aluminum monoselenide (AlSe) (P6_3/mmc, No. 194); HSE06+D3(BJ) (remark: doubtful: it includes the strain energy of another functional's geometry); energy relative to the R3m structure 325.1 meV/atom
Cs4KCuO2Te (P4/mmm, No. 123); MACE-MPA-0+D3(BJ) (machine-learned potential); lowest optical phonon at the zone centre (negative if imaginary) 27.51 cm⁻¹
In3Ga4NAs6 (Cm); DFT-r2SCAN; volume 23.0 Å³/atom
InAl2BP4 (R3m, No. 160); DFT-r2SCAN; formation energy -0.32 eV/atom
magnesium peroxide (MgO2) (Pa-3, No. 205), -4.5% biaxial strain in the (001) plane, other dimensions held; optB88-vdW; energy relative to the unstrained cell 47.78 meV/atom; mean in-plane stress, positive in tension -19.09 GPa
InSn (P4/mmm), -1% uniaxial strain along [100]; optPBE-vdW (remark: doubtful: the k-mesh, or the interpolation on it, may be too coarse; without LO-TO splitting); highest zone-center phonon 83 cm-1
TiWSi (Pnma, No. 62); HISS; computed band gap 0.00 eV
ordered HgS0.75Se0.25 (I4/mmm, No. 139); vdW-DF-C09; computed band gap 0.00 eV
ordered Sr1.5Ca0.5NF (R-3m, No. 166); r2SCAN+D3(BJ)-ATM; electron effective mass 0.40 m_e
Ca2Zn2SeTe3 (Cm); PET-MAD-S 1.6 (machine-learned potential); lowest optical phonon at the zone centre (negative if imaginary) 32.35 cm⁻¹
Nb2InB2 (Cmmm); PET-MAD-S 1.6 (machine-learned potential); formation energy -0.49 eV/atom
NaLaHgBr6 (P312, No. 149), at 1 GPa; DFT-HSE06; computed smallest direct gap 3.412 eV
gallium antimonide-I; DFT (LDA) (remark: doubtful: the gap is so narrow that the bands may be crossed or inverted); computed band gap 0.09 eV [experiment: band gap 0.67 eV (298 K)]
ordered W0.5Mo0.5Si1.75Ge0.25 (I4mm, No. 107), at 4.5 GPa; PET-MAD-S 1.6 (machine-learned potential); volume 13.2 Å³/atom
Sc2SnSe4 (Fd-3m, No. 227); DFT-PBEsol; elastic constant C44 6.90 GPa; Poisson's ratio (Hill average) 0.442; longitudinal speed of sound in a polycrystal 3.655 km/s; transverse speed of sound in a polycrystal 1.182 km/s; elastic Debye temperature 134.0 K
ordered Mg0.5Cd0.25Zn0.25O (P4mm, No. 99), -4.5% biaxial strain in the (001) plane; DFT-HSE06; computed smallest direct gap 2.773 eV
Tl3Ga3SSe5 (Cm, No. 8); r2SCAN+D3(BJ); mean distance from the Tl site to its 4 nearest neighbours 2.720 Å
MgTi2O4 (Fd-3m), -1% uniaxial strain along [001]; PET-MAD-S 1.6 (machine-learned potential); lowest optical phonon at the zone centre (negative if imaginary) 143.0 cm⁻¹
Au2AgIn2Sn (P-4m2, No. 115), -1.5% biaxial strain in the (001) plane; DFT-HSE06; computed band gap 0.00 eV
AgGaSeTe (I2_12_12_1, No. 24), on the lattice of AgAlSeTe; DFT-r2SCAN; computed smallest direct gap 0.775 eV
ordered AgGaSe0.5S0.5Te (C2, No. 5), +1% biaxial strain in the (001) plane; DFT (LDA); energy relative to the unstrained cell 1.212 meV/atom; mean in-plane stress, positive in tension 0.766 GPa
Pb2CdS2Se (P-3m1, No. 164), at 2 GPa; DFT-HSE06; computed smallest direct gap 1.254 eV
ordered In0.25Al0.75Sb (R3m, No. 160); DFT-r2SCAN; computed smallest direct gap 1.205 eV
VPd (Pmma, No. 51), +1.5% uniaxial strain along [100], other dimensions held; optPBE-vdW; lowest optical phonon at the zone centre (negative if imaginary) 37.49 cm⁻¹